formula  space group  case  functional  result
HfSn3S7Se  R3m  -1.6% biaxial strain in the (0001) plane  DFT-PBEsol  direction-averaged hole mass mh (harmonic mean) 0.777 m₀; total energy per atom referenced to zero strain 3.582 meV per atom; mean in-plane normal stress in the tension-positive convention -1.512 GPa
W₂MoSe₃STe₂  P1, No. 1  P1 ordered phase, 38% dissimilar pairs  evGW0@r2SCAN  calculated energy band gap 1.43 eV
C₆H₈N₁₀O₁₀  P-1, No. 2  -1.6% equibiaxial strain in (010)  r2SCAN+D3(BJ)  calculated energy band gap 2.57 eV
Ga₄Al₄Se₇S  P3m1, No. 156  -  HSE06+D3  average volume per atom 24.8 Å³/atom